{"compound": "Li2Ni3F8", "space_group": "No. 12", "method": "r2SCAN+U", "Nv at 300 K [cm^-3]": 1.5e+20, "energy separation to the next valence band of the same spin [eV]": 0.25, "depth of the opposite-spin valence-band top below the VBM [eV]": 0.11}
{"compound": "SrVF6", "space_group": "No. 2", "method": "r2SCAN+U", "Nv at 300 K [cm^-3]": 2e+21, "energy separation to the next valence band of the same spin [eV]": 2.27, "depth of the opposite-spin valence-band top below the VBM [eV]": 2.31}
{"compound": "Li4FeW3O12", "space_group": "No. 3", "method": "r2SCAN+U", "Nv at 300 K [cm^-3]": 6.3e+20, "energy separation to the next valence band of the same spin [eV]": 1.71, "depth of the opposite-spin valence-band top below the VBM [eV]": 0.97}
{"compound": "C6H12CuN4OS2", "space_group": "No. 9", "method": "r2SCAN+rVV10", "Nv at 300 K [cm^-3]": 7.5e+20, "energy separation to the next valence band of the same spin [eV]": 0.00, "depth of the opposite-spin valence-band top below the VBM [eV]": 0.11}
{"compound": "RbSn2VF8", "space_group": "No. 2", "method": "r2SCAN+U+rVV10", "Nv at 300 K [cm^-3]": 2.2e+20, "energy separation to the next valence band of the same spin [eV]": 0.02, "depth of the opposite-spin valence-band top below the VBM [eV]": 0.54}
{"compound": "KNiIrBr6", "space_group": "No. 149", "method": "r2SCAN+U+rVV10", "Nv at 300 K [cm^-3]": 4.7e+20, "energy separation to the next valence band of the same spin [eV]": 0.01, "depth of the opposite-spin valence-band top below the VBM [eV]": 0.01}
{"compound": "CaV2O4", "space_group": "No. 1", "method": "r2SCAN+U", "Nv at 300 K [cm^-3]": 1.9e+20, "energy separation to the next valence band of the same spin [eV]": 0.06, "depth of the opposite-spin valence-band top below the VBM [eV]": 0.20}
{"compound": "PbFe(TeO3)2", "space_group": "No. 15", "method": "r2SCAN+U+rVV10", "Nv at 300 K [cm^-3]": 8.2e+20, "energy separation to the next valence band of the same spin [eV]": 0.00, "depth of the opposite-spin valence-band top below the VBM [eV]": 0.58}
{"compound": "TiV3O9", "space_group": "No. 9", "method": "r2SCAN+U", "Nv at 300 K [cm^-3]": 3.7e+20, "energy separation to the next valence band of the same spin [eV]": 0.00, "depth of the opposite-spin valence-band top below the VBM [eV]": 2.25}
{"compound": "Cs2Zn3PuF12", "space_group": "No. 166", "method": "DFT (r2SCAN)", "Nv at 300 K [cm^-3]": 1.4e+20, "energy separation to the next valence band of the same spin [eV]": 0.72, "depth of the opposite-spin valence-band top below the VBM [eV]": 0.00}
{"compound": "LiPb2NpTe4", "space_group": "P2/m", "method": "r2SCAN+rVV10", "Nv at 300 K [cm^-3]": 1.4e+19, "energy separation to the next valence band of the same spin [eV]": 0.00, "depth of the opposite-spin valence-band top below the VBM [eV]": 0.23}
{"compound": "KPaVO5", "space_group": "C2/c", "method": "DFT (r2SCAN)", "Nv at 300 K [cm^-3]": 4.4e+20, "energy separation to the next valence band of the same spin [eV]": 0.00, "depth of the opposite-spin valence-band top below the VBM [eV]": 2.92}